compound  system  method  average Fe-C bond distance [Å]  smallest intermolecular O–C separation [Å]  smallest intermolecular C–H separation [Å]  smallest intermolecular O–H separation [Å]  smallest intermolecular Fe–C separation [Å]
solid Fe(C10H14O2)(CO)3 (C10H14O2 has SMILES CC(=O)OC1=CC(C)(C)CC=C1)  molecular crystal, space group P-1, 2 formula units per primitive cell  rev-vdW-DF2  1.950  2.99  2.69  2.44  4.23